Simulation summary

Calculations on tetragonal ordered Zn0.5Hg0.5S (space group P-4m2, tetragonal) with PBE+D3 yield an energy of mixing ΔE_mix (reference states: HgS and ZnS, both in space group F-43m) of 17.53 meV per atom.